Simulation summary

crystal  case  method  remark  result
gas-phase reaction SiH3OCH(CH3)2 → CH3C(CH3)O + SiH4  -  optB88-vdW//PBE0-D3(BJ)  the same calculation in ωB97M-V missed its lab check on main-group barriers  activation enthalpy at 298 K (one step) 258.6 kJ/mol
beta-ZrF$_{4}$ (100)  reaction Zr* + F* + HCOOH(g) → Zr(HCOO)* + HF(g) at a top Zr atom (originally bonded to 6 F), 1.54 nm^2 surface supercell  rev-vdW-DF2//r²SCAN+rVV10  not checked against measurements  reaction energy of the ligand's uptake -0.33 eV